Computed values

Q: What does transition-state theory on HSE06-D3(BJ)//r²SCAN+rVV10 give for the reaction [C2H3O2]* + MoOF4 → F* + [C2H3O2]MoOF3 at a full inhibitor layer of acetic acid (bound by AcOH + OH* → C2H3O2* + H2O; 3.4 per nm²) on a-SiO2 (4.1 OH/nm²) (1.45 nm² cell, gas at 10 Pa) (remark: not checked against measurements; from a constrained structure, not a true saddle; one patch of a glass that a learned potential made; the slab has a lower form; with estimated vibrations)?
A: The Arrhenius activation energy for reaction from the adsorbed state (400 °C) is 0.79 eV, the log10 of the first-order rate constant for reaction of the adsorbed species, in s⁻¹, at 400 °C is 7.3, the log10 of the back-reaction rate constant in s⁻¹ at 400 °C is 6.8 and the lg of the reactive collision probability at the surface at 400 °C is -3.2.